Within r2SCAN meta-GGA, a neutral N vacancy defect (Vac(N)) in orthorhombic Sr2InN (space group No. 63) (N-rich) is found to have an E_form of 1.02 eV.
Within r2SCAN meta-GGA, a neutral O vacancy defect (Vac(O)) in R-niobium(V) oxide (space group No. 12) (O-rich) is found to have an E_form of 4.28 eV.
A neutral O vacancy defect (Vac(O)) in rhombohedral Zn2FeCr3O8 (space group No. 166) (O-rich) was studied in r2SCAN meta-GGA, where its E_form equals 5.04 eV.
Within r2SCAN meta-GGA, a neutral N vacancy defect (Vac(N)) in monoclinic Sc5NbN6 (space group No. 12) (N-rich) is found to have an E_form of 4.14 eV.
Within r2SCAN meta-GGA, a neutral N vacancy defect (Vac(N)) in rhombohedral ScTiN2 (space group No. 166) (N-rich) is found to have an E_form of 3.11 eV.
A neutral Zn vacancy defect (Vac(Zn)) in orthorhombic CaZnSnS4 (space group No. 43) (Zn-rich) was studied in r2SCAN meta-GGA, where its E_form equals 3.59 eV.
Within r2SCAN meta-GGA, a neutral vanadium vacancy defect (Va(V)) in orthorhombic V2RuGe (space group No. 40) (V-rich) is found to have an E_form of 1.69 eV.
Within r2SCAN+rVV10, a neutral S vacancy in CdAlSbS (space group R3m) (S-rich) is found to have an E_form of 3.49 eV.